Simulation summary

Calculations on indium-site aluminum in ZrNi<sub>4</sub>In (space group F-43m, No. 216) (substituted fraction x = 1/4) with r2SCAN meta-GGA yield a density of electronic states g(E) within roughly 0.4 eV on either side of the Fermi level of 0.792 states/eV per atom.